DFT results

When strontium incorporated on the zinc sublattice (SrZn) in zincblende ZnS (space group F-43m) is calculated with HSE, the distance from the Sr atom to its nearest neighbour, S (charge +1) is 2.72 Å, the displacement of the Sr atom from the lattice site (charge +1) is 0.79 Å, the distance from the Sr atom to its nearest neighbour, S (charge 0) is 2.67 Å and the displacement of the Sr atom from the lattice site (charge 0) is 0.11 Å.